Calculated properties

| Formula | Symmetry | System | Functional | Result |
|---|---|---|---|---|
| monoclinic magnesium aluminum gallium selenide (MgAlGaSe4) | No. 3 | (2+2) SL | HSE | mean distance from Al to its 4 nearest neighbours 2.408 Å; mean distance from Ga to its 4 nearest neighbours 2.432 Å |
| 1T-tantalum(IV) selenide | - | - | rev-vdW-DF2 | formation energy -0.79 eV per atom |
| orthorhombic gold(II) fluoride | No. 71 | - | rev-vdW-DF2 | volume 16.3 Å³ per atom |
| rhombohedral ordered Cd0.75Mg0.25S | No. 160 | - | GGA-PBEsol | hole mass (harmonic mean over directions) 0.377 m_e |
| monoclinic Cd2S2SeTeZn2 | No. 5 | (1+1) SL | GGA-PBEsol | calculated band gap 0.95 eV |
| tetragonal MoWFe2Pt4 intermetallic | No. 123 | (1+1) SL | EAM (force field) | elastic constant C44 70.55 GPa; Poisson's ratio (Hill average) 0.385; longitudinal speed of sound in a polycrystal 3.979 km/s; transverse speed of sound in a polycrystal 1.722 km/s; elastic Debye temperature 237.7 K |
| monoclinic I2Pb3Se2 | No. 12 | - | r²SCAN | density 6.557 g/cm³; mean distance to the nearest neighbour 3.018 Å; lattice constant a 14.52 Å; lattice constant b 4.412 Å; lattice constant c 8.273 Å; β of the conventional cell 99.09 ° |
| monoclinic potassium aluminum indium antimonide (K2AlInSb2) | No. 11 | (4+4) SL | HSE | hole mass (harmonic mean over directions) 0.467 m_e |